DFT results

Crystal & Space group & Theory & Remark & Result \\
\hline
LaPtGe2Sn & I4mm & HSE & - & frequency of the lowest Γ-point optical mode (negative values denote imaginary frequencies) 61.16 cm^-1 \\
SnHfO$_4$ & Pmmm, orthorhombic & MACE-MPA-0+D3(BJ) (machine-learned potential) & without LO-TO splitting & ω$_{max}$(Γ) 765 cm^-1 \\